First-principles data

| formula | method | remark | log10 of the forward rate constant in s⁻¹ (200 °C, per site at unit coverages) | log10 of the forward rate constant in s⁻¹ (300 °C, per site at unit coverages) | log10 of the forward rate constant in s⁻¹ (400 °C, per site at unit coverages) | log10 of the backward rate constant in s⁻¹ (300 °C, per site at unit coverages) |
|---|---|---|---|---|---|---|
| the reaction H2O* + I* → HI* + OH* on Ni-terminated δ-Ni2Si(100) (axes b < a < c) | harmonic transition-state theory on optB88-vdW//rev-vdW-DF2 | the same calculation in rev-vdW-DF2 missed its lab check on barriers | 0.0 | 2.0 | 3.4 | 11.9 |